When a (11-20)-oriented surface of Ag₂Cu₂In (R-3m) (film 10.1 angstroms in thickness) is calculated with DFT (r2SCAN), the density of states within about 0.2 eV of the Fermi energy is 0.365 states/eV per atom.
We ran hybrid DFT (HSE06) on a (100)-oriented surface of Co₂Ga₅La (Immm) (film 6.0 angstroms in thickness) and found that its density of states within about 0.2 eV of the Fermi energy is 0.564 states/eV per atom.
We ran hybrid DFT (HSE06) on a (0001)-oriented surface of Ga₄Ir₂Sc (R-3m) (film 13.8 angstroms in thickness) and found that its density of states within about 0.2 eV of the Fermi energy is 0.409 states/eV per atom.
We ran DFT (r2SCAN) on a (11-20)-oriented surface of CN₃Nb₂Zr₂ (R3m) (film 6.4 angstroms in thickness) and found that its density of states within about 0.2 eV of the Fermi energy is 0.419 states/eV per atom.
When the (100) surface of Ag2CuSbSe4 (I-42m) (11.5 Å film) is calculated with DFT-PBEsol, the density of states within about 0.2 eV of the Fermi energy is 0.499 states/eV per atom.
When a (001)-oriented surface of Au₆In₂Pd (C2/m) (film 8.0 angstroms in thickness) is calculated with hybrid DFT (HSE06), the density of states within about 0.2 eV of the Fermi energy is 0.305 states/eV per atom.
When Ge₂Pd₂Y (I4/mmm) is calculated with SCAN+rVV10, the density of states within about 0.2 eV of the Fermi energy is 0.497 states/eV per atom.
We ran DFT (r2SCAN) on a (001)-oriented surface of AsNiZn (P4/nmm) (film 5.5 angstroms in thickness) and found that its density of states within about 0.2 eV of the Fermi energy is 0.837 states/eV per atom.
We ran hybrid DFT (HSE06) on CGaMo₂ (R3m) and found that its density of states within about 0.2 eV of the Fermi energy is 0.355 states/eV per atom and its Fermi velocity averaged over the Fermi surface is 6.049 10⁵ m/s.
When a (010) slab of Ag₂GeSr₂ (ca. 12 Å thick, in the ordered crystal's own setting, outermost Ag sites occupied by Zn) is calculated with DFT-PBEsol, the density of states within about 0.2 eV of the Fermi energy is 0.445 states/eV per atom.
When the (001) surface of GaAl2PAs2 (Immm) (5.7 Å film) is calculated with hybrid DFT (HSE06), the density of states within about 0.2 eV of the Fermi energy is 0.311 states/eV per atom.
When a (100)-oriented surface of SbSe₄Sn₂ (Fdd2) (film 3.5 angstroms in thickness) is calculated with rMS-RPBEl, the density of states within about 0.2 eV of the Fermi energy is 0.371 states/eV per atom.